Simulation summary

Within r2SCAN meta-GGA, a Zn atom (bonded to 4 O; 3.60 Å from the defect) at an O vacancy holding one H (charge +1; as H on metal; the missing O was bonded to 1 In, 1 Ga and 1 Zn; nearest metals In at 2.0 Å, Zn at 2.0 Å, Ga at 3.4 Å, In at 3.6 Å and Zn at 4.1 Å) in amorphous InGaZnO4 of low density (4.75 g/cm³) (remark: not checked against measurements; a learned potential made the glass; without the cell's charged background, about 0.2 eV higher per unit of positive charge; with the core hole its sign may differ) is found to have an initial-state Zn 1s binding-energy shift (relative to its element's mean in the defect-free film) of 0.12 eV and an initial-state Zn 1s binding-energy shift (relative to the same atom without the defect) of 0.01 eV.
An O atom (bonded to C, and to 2 Mo of the surface; one of 2 alike) of intact adsorbed CoCp(CO)2 on bare Mo(110) (coverage 0.89 per nm²) was studied in RPBE ΔSCF on r2SCAN+rVV10 geometries (remark: its lab check passed, but had no case like this), where its core-level O 1s binding energy (from the Fermi level, calibrated to one measured line) equals 531.28 eV.
F$_{\mathrm{O}}$-P$_{\mathrm{Si}}$ in α-quartz silicon(IV) oxide (charge +1, spin 1/2, about C1 symmetry, nucleus: O with 1 P at 1.53 Å and 1 Si at 1.68 Å, 1.53 Å from the atom with the most spin) was studied in PBEsol on HSE06 geometries (remark: this charge is never the stable one), where its isotropic ¹⁷O hyperfine coupling a equals -59.7 MHz, its axial ¹⁷O hyperfine coupling b (A∥ = a + 2b) equals -18.3 MHz, its quadrupole coupling eQVzz/h of ¹⁷O equals -6.76 MHz and its net spin on the atom (in its Voronoi cell) equals 0.106 electrons.
Within transition-state theory on r2SCAN+rVV10, the reaction Ru(EtCp)2 → C14H17Ru* + H* (by C-H scission; Ru(EtCp)2 = bis(ethylcyclopentadienyl)ruthenium) at a full inhibitor layer of methoxytrimethylsilane (bound by SiMe3(OMe) → SiC4H11O* + ½ H2; 2.5 per nm²) on bare Ru(0001) slab (1.57 nm² supercell, gas pressure 10 Pa) (remark: not checked against measurements; an unconfirmed saddle; assumes that the H is carried off; with estimated vibrations) is found to have a log10 of the net rate per site in s⁻¹, ignoring competing reactions (150 °C) of -6.2, a log10 of the net rate per site in s⁻¹, ignoring competing reactions (250 °C) of -5.4 and a log10 of the net rate per site in s⁻¹, ignoring competing reactions (350 °C) of -4.7.
Within r2SCAN + transition-state theory, an O vacancy holding two H in amorphous Ga-Zn oxide (Ga:Zn = 2:1) (mean over sites) (remark: a learned potential made the glass; not checked against measurements) is found to have a log10 of the lowest-barrier hop's rate per second (charge 0, from two H on metals to one H on metal and a hydroxyl, at 100 °C) of -8.3, a log10 of the lowest-barrier hop's rate per second (charge 0, from two H on metals to one H on metal and a hydroxyl, at 250 °C) of -2.1 and a log10 of the lowest-barrier hop's rate per second (charge 0, from two H on metals to one H on metal and a hydroxyl, at 400 °C) of 1.4.
Within r2SCAN meta-GGA, Ga$_{\mathrm{Si}}$-C$_{\mathrm{i}}$ in c-elemental silicon (charge -1, Cs symmetry, local vibrational mode: the highest of 3) is found to have a share of the mode's kinetic energy (on the defect's C) of 0.83, a share of the mode's kinetic energy (on a Si 1.78 Å from the defect's C) of 0.07, a share of the mode's kinetic energy (on a Si 1.75 Å from the defect's C) of 0.07, a share of the mode's kinetic energy (on a Si 1.81 Å from the defect's C) of 0.03 and an angle of the motion from a ⟨111⟩ direction (for the defect's C) of 7 degrees.
Within r2SCAN+rVV10, an M-phase (P21/c) Hf$_{0.5}$Zr$_{0.5}$O$_{2}$ (001) film with 6 layers of metal ions and vacuum on both sides (alternating Hf and Zr planes, 1 O per surface per 27 Å² cell replaced by 2 Cl each) (remark: not checked against measurements) is found to have an effective coordination number in cation layer 1 (counted from the face with the higher vacuum level) of 5.3, an effective coordination number in cation layer 2 (counted from the face with the higher vacuum level) of 6.9, an effective coordination number in cation layer 3 (counted from the face with the higher vacuum level) of 6.8, an effective coordination number in cation layer 4 (counted from the face with the higher vacuum level) of 6.8, an effective coordination number in cation layer 5 (counted from the face with the higher vacuum level) of 7.0 and an effective coordination number in cation layer 6 (counted from the face with the higher vacuum level) of 5.5.
Diffusion of the Si$_{\mathrm{Hf}}$-V$_{\mathrm{Hf}}$ complex in monoclinic hafnium dioxide (path: the lowest for long-range travel along one line, charge -4) was studied in r2SCAN meta-GGA (remark: a rival form or path lies close; not checked against measurements), where its lowest principal value of the saddle's elastic dipole less the ground state's orientation average (positive if it expands the crystal) equals -31.9 eV, its middle principal value of the saddle's elastic dipole less the ground state's orientation average (positive if it expands the crystal) equals -17.3 eV and its highest principal value of the saddle's elastic dipole less the ground state's orientation average (positive if it expands the crystal) equals 0.9 eV.
Within r2SCAN+rVV10, MoO2Cl2 adsorbed on a full inhibitor layer of iodoethane (bound by EtI + H* → C2H5* + HI; 4.5 per nm²) on a-Al$_{2}$O$_{3}$ with a surface OH coverage of 7.2 per nm² (1.11 nm² periodic slab model) (remark: not checked against measurements; one patch of a glass that a learned potential made; the slab has a lower form) is found to have a molecular adsorption energy (negative if bound) of -1.00 eV.
Within r2SCAN+rVV10, the reaction Si-O + H2 → Si-H + H-O of one molecule with one Si-O bond in H-free a-SiO_xC_y with 9 at.% C (cell composition Si$_{42}$C$_{10}$O$_{64}$) (post-reaction structure for one scissile bond (1.67 Å, chosen for a low TS), attacked Si center bound to 4 O, leaving-group O to 2 Si at 158° to the scissile bond) (remark: the glass is a bond-switching model) is found to have a distance from the attacked Si to the leaving O of 2.79 Å, a distance from the attacked Si to the molecule's attacking H of 1.47 Å, a distance from the molecule's attacking H to the transferred H of 1.66 Å and a distance from the leaving O to the transferred H of 0.97 Å.
gaseous Zn2(C5H15N2Si)2(Et)2 (C5H15N2Si has SMILES CN(C)[N-][Si](C)(C)C) (from the crystal with space group P-1, 1 formula unit per primitive cell, an ordered model of a disordered crystal) was studied in rev-vdW-DF2, where its dipole moment equals 0.00 D, its mean Zn-C bond length equals 1.971 Å and its mean Zn-N bond length equals 2.071 Å.
Zr2Ni2In [P4/mbm] (r2SCAN structure) was studied in DFT (PBEsol), where its ballistic conductance per area (across the (001) plane) equals 0.721 ×10¹⁵ S/m², its ballistic conductance per area (across the (100) plane) equals 0.345 ×10¹⁵ S/m², its ballistic conductance per area (across the (110) plane) equals 0.323 ×10¹⁵ S/m², its ballistic conductance per area (across the (101) plane) equals 0.668 ×10¹⁵ S/m² and its ballistic conductance per area (across the (111) plane) equals 0.631 ×10¹⁵ S/m².
one I atom filling a single Ru vacancy 2.1 Å beneath the Al/Ru-terminated (110) facet of RuAl was studied in RPBE on rescaled rev-vdW-DF2 geometries (remark: the same calculation in rev-vdW-DF2 missed its lab check on pure metals), where its substitution energy (I taken from gaseous HI minus ½ H2, Ru returned to solid Ru) equals 3.72 eV and its segregation energy (from the like site 4.2 Å deep, negative if this site is favored) equals -0.62 eV.
an isolated pair of neutral Tc and Ag atoms (lowest electronic state found, relative to the separate atoms) was studied in scalar-relativistic CCSD(T) (remark: not checked against measurements), where its interaction energy (1 Å apart) equals 206.3 eV, its interaction energy (1.1 Å apart) equals 130.3 eV, its interaction energy (1.2 Å apart) equals 83.92 eV, its interaction energy (1.3 Å apart) equals 54.84 eV, its interaction energy (1.5 Å apart) equals 23.81 eV and its interaction energy (1.8 Å apart) equals 6.380 eV.
Within r2SCAN+rVV10, BCl3 adsorbed on amorphous Si2N2O with 1.7 NH2, 3.4 OH and 3.4 NH per nm² (1.18 nm² cell) (remark: includes a surface proton's move; one patch of a glass that a learned potential made; the slab has a lower form) is found to have a shortest distance from the molecule's B to the surface's O of 1.38 Å, a shortest distance from the molecule's Cl to the surface's H of 2.11 Å, an elongation of the molecule's most stretched B-Cl bond on adsorption of 11 % and a net Bader charge of the adsorbed molecule of 0.01 e.